GaCu2La2 (Immm, No. 71) was studied in r2SCAN, where its unscreened free-carrier plasma energy ħω_p equals 3.72 eV, its minimum unscreened ħω_p over polarizations equals 3.32 eV, its lowest plasmon energy equals 12.03 eV, its localized surface plasmon resonance quality factor −ε_1/ε_2 at 633 nm equals 0.34, its solar absorptance at zero transmittance equals 37 % and its visible light transmission (VLT) through a 10 nm film equals 23 %.
Sc2SbSe (Pmmn, No. 59) was studied in r2SCAN, where its second-order elastic constant C11 equals 117 GPa, its second-order elastic constant C12 equals 51.1 GPa, its second-order elastic constant C13 equals 42.7 GPa, its second-order elastic constant C22 equals 144 GPa, its second-order elastic constant C23 equals 55.8 GPa and its second-order elastic constant C33 equals 122 GPa.
Within r2SCAN+rVV10, C12H20CuN10O6 (P-1) is found to have a formation energy relative to the convex hull of 328 meV/atom, a cohesive energy per atom of 4.44 eV/atom and a crystal density of 1.81 g/cm³.
SnCuV2 (P4/mmm, No. 123) was studied in r2SCAN, where its imaginary dielectric function ε_2 (interband only) at 3 eV equals 17 and its imaginary dielectric function ε_2 (interband only) at 5 eV equals 11.